Calculated properties

- monoclinic CaEuN2 (space group C2/m, #12): r2SCAN+rVV10 largest atomic magnetic moment 6.31 μ_B, saturation magnetization 1.11 T, unsigned degree of spin polarisation at EF 81 %, energy advantage of parallel spin alignment over the best alternative arrangement 16 meV per magnetic atom
- rhombohedral CSc3 (space group R-3m, #166): r²SCAN B0 73 GPa
- orthorhombic Mo2Re2S8Zn (space group Imm2, #44): the Wannier-Mott model (on r2SCAN's masses and permittivity) (remark: by the Wannier-Mott model) computed electron–hole binding energy counted in the optical gap E_opt 0.06 eV
- La2Ir2Si (space group C2/c), interstitial F: r²SCAN F binding energy (one added atom) 4.09 eV, relaxation volume of one F interstitial 9.9 Å^3, net cell magnetic moment change ΔM for one added F atom 0.00 μ_B
- SmCo4Sn6 (space group I-42m): r2SCAN+rVV10 modulus of rigidity (G) 55 GPa, Young modulus 143 GPa
- orthorhombic CaPtZn (space group Pnma, #62): r²SCAN modulus of rigidity (G) 31 GPa, Young modulus 83 GPa
- monoclinic O8Sr3Ta2 (space group C2/c, #15): HSE magnetic moment per atom 0.00 μB/atom
- tetragonal Ga2SnTe (space group I-42d, #122): r²SCAN crystal density 5.33 g cm⁻³, energy relative to the most stable decomposition products 36 meV per atom, energy of cohesion 2.98 eV per atom
- tetragonal Bi4Na5Sn (space group P4/mmm, #123): r2SCAN+rVV10 volume 27.3 A^3/atom
- BaTi4O6 (space group P4/mmm), (100) surface: r²SCAN specific surface energy 1.10 J/m²
- K2NiF4-type barium orthostannate: the study of doping limits (r2SCAN+rVV10, against HSE06's band edges) n-type Fermi-level pinning position below the conduction band edge 0.05 eV, lowest Fermi level attainable by p-type doping, referenced to the VBM 0.70 eV
- monoclinic BCsSe3 (space group P2_1/c, #14), H at an interstitial site (H(i)): the study of a defect (r2SCAN+rVV10, against HSE06's band edges, with one trapped carrier's self-interaction removed) energy of formation of the defect with the Fermi energy at the gap centre, in the growth limit that favours it 1.21 eV